Computed values

Q: What does HSE06 on r2SCAN+rVV10 geometries give for a substrate-free Hf₀.₅Zr₀.₅O₂ film with a thickness of 8 cation layers, cut parallel to the (001) plane of the polar Pca21 crystal (polarization along the c axis, alternating Hf/Zr layers, per 26 Å² surface cell: 2 adsorbed H₂O per side, 1 H⁺ moved from the positive to the negative side) (remark: not checked against measurements; sensitive to the arrangement of H)?
A: The vacuum level at the polarization's positive face minus that at its negative face is 0.88 eV.

Task: estimate the LDA on r2SCAN+rVV10 geometries result for a substrate-free ZrO₂ film with a thickness of 8 cation layers, cut parallel to the (011) plane of the polar Pca21 crystal (polar c axis, coverage of 1 H₂O per 38 Å² on each face) (remark: not checked against measurements; it may have no barrier to the lower form; sensitive to the arrangement of H; only metastable).
Answer: vacuum level at the polarization's positive face minus that at its negative face -1.77 eV

Task: estimate the LDA on r2SCAN+rVV10 geometries result for a free-standing (001) film of 6 cation layers cut from polar orthorhombic (Pca21) HfO2 (polar axis c, with 1 HCl taken up on each face per 26 Å² cell, faces named by its polarization as cut) (remark: not checked against measurements; the film left that phase as it relaxed, and what it became depends on the search; sensitive to the arrangement of H).
Answer: vacuum level at the polarization's positive face minus that at its negative face 0.57 eV

Task: estimate the LDA on r2SCAN+rVV10 geometries result for an unsupported w-ZnO(0001) film (P6_3mc, 6 cation layers) ((2×2) cell, NH₂⁻(ads) on the (+) face, H⁺(ads) on the (−) face, 2 of each per 36 Å²) (remark: not checked against measurements; sensitive to the arrangement of H).
Answer: vacuum level at the polarization's positive face minus that at its negative face -0.25 eV

Task: estimate the PBEsol on r2SCAN+rVV10 geometries result for a free-standing (0001) film of 4 cation layers cut from wurtzite (P63mc) GaN (2×2 cell, with 3 × (OH⁻ added on the positive face and H⁺ added on the negative face) per 35 Å² cell) (remark: not checked against measurements; sensitive to the arrangement of H).
Answer: vacuum level at the polarization's positive face minus that at its negative face 0.69 eV

Task: estimate the LDA on r2SCAN+rVV10 geometries result for an unsupported w-AlN(0001) film (P6_3mc, 3 cation layers) (2×2 surface unit cell, area 33 Å², 3 F⁻ added to the positively charged face and an equal number of H⁺ to the negatively charged face) (remark: not checked against measurements; sensitive to the arrangement of H).
Answer: vacuum level at the polarization's positive face minus that at its negative face 4.63 eV